First-principles data

Calculations on a dilute V solute in CaNi4Sn2 (I4/mcm) with r2SCAN meta-GGA (remark: it replaces Sn) yield a dissolution energy at saturation of 1.00 eV and a change in volume on solute incorporation of -7.6 Å³ per solute atom. With r2SCAN meta-GGA, we obtain for a dilute Ga solute in tetragonal pentavanadium trisilicide (remark: it replaces Si) a dissolution energy at saturation of 0.13 eV and a change in volume on solute incorporation of 2.3 Å³ per solute atom. Calculations on a dilute Al solute in m-Ni₄B₃ with r2SCAN meta-GGA (remark: it replaces Ni) yield a dissolution energy at saturation of 0.85 eV and a change in volume on solute incorporation of 3.1 Å³ per solute atom. With r2SCAN meta-GGA, we obtain for a dilute Co solute in Ba2Nb5O9 (P4/mmm) (remark: it replaces Nb) a dissolution energy at saturation of 1.41 eV, a change in volume on solute incorporation of -6.7 Å³ per solute atom and a magnetic moment m of the solute of 1.7 μ_B. Calculations on a dilute Zr solute in hexagonal Ga₂Mo₂C (P6₃/mmc, No. 194) with r2SCAN meta-GGA (remark: it replaces Mo) yield a dissolution energy at saturation of 0.84 eV and a change in volume on solute incorporation of 3.3 Å³ per solute atom. With r2SCAN meta-GGA, we obtain for a dilute Ga solute in orthorhombic scandium digermanide (ScGe₂) (Cmcm, No. 63) (remark: it replaces Ge) a dissolution energy at saturation of 0.11 eV and a change in volume on solute incorporation of -0.2 Å³ per solute atom. Calculations on a dilute Nb solute in tetragonal Ru₂CaGe₂ (I4/mmm, No. 139) with r2SCAN meta-GGA (remark: it replaces Ge) yield a dissolution energy at saturation of 1.11 eV and a change in volume on solute incorporation of 5.2 Å³ per solute atom. Calculations on a dilute S solute in Mn2CoAl (F-43m) with r2SCAN meta-GGA (remark: it replaces Al) yield a dissolution energy at saturation of 3.06 eV, a change in volume on solute incorporation of -1.4 Å³ per solute atom and a magnetic moment m of the solute of 0.2 μ_B. Calculations on dilute Ca replacing Hf (Ca_Hf) in cubic hafnium dodecaboride (HfB₁₂) (Fm3̄m, No. 225) with r2SCAN meta-GGA yield a dissolution energy at saturation of 0.39 eV and a change in volume on solute incorporation of 4.6 Å³ per solute atom. With r2SCAN meta-GGA, we obtain for a dilute Sb solute in V3S (P42/nbc) (remark: it replaces S) a dissolution energy at saturation of 1.82 eV and a change in volume on solute incorporation of 13.4 Å³ per solute atom. Calculations on a dilute Al solute in tetragonal Nb₃B₂ (P4/mbm, No. 127) with r2SCAN meta-GGA (remark: it replaces Nb) yield a dissolution energy at saturation of 0.93 eV and a change in volume on solute incorporation of -3.1 Å³ per solute atom. With r2SCAN meta-GGA, we obtain for a dilute Si solute in L12 Pt₃Ti (Pm3̄m, No. 221) (remark: it replaces Ti) a dissolution energy at saturation of 1.59 eV, a change in volume on solute incorporation of -1.7 Å³ per solute atom and an E_bind of the solute with its most strongly bound neighboring vacancy of 0.10 eV. Calculations on a dilute As solute in MnCoGe (Pnma) with r2SCAN meta-GGA (remark: it replaces Ge) yield a dissolution energy at saturation of 0.37 eV and a change in volume on solute incorporation of 1.5 Å³ per solute atom. Calculations on a dilute Al solute in hexagonal NiTi₅Sb₃ (P6₃/mcm, No. 193) with r2SCAN meta-GGA (remark: it replaces Ni) yield a dissolution energy at saturation of -0.01 eV and a change in volume on solute incorporation of 4.3 Å³ per solute atom. Calculations on dilute O replacing S (O_S) in 1T-vanadium disulfide with r²SCAN+rVV10 yield a dissolution energy at saturation of 0.49 eV and a change in volume on solute incorporation of -4.6 Å³ per solute atom. Calculations on a dilute P solute in Cu3Au-type Mn₃Ge with r2SCAN meta-GGA (remark: it replaces Ge) yield a dissolution energy at saturation of 0.96 eV and a change in volume on solute incorporation of -4.1 Å³ per solute atom.